Calculated properties

When TaNb2AlCN3 in Pmm2 is calculated with r2SCAN (remark: doubtful: the cell and its end members may not have kept one structure), the energy of mixing from Nb3AlCN3 and Ta3AlCN3 in the Pmm2 structure is 10.93 meV/atom.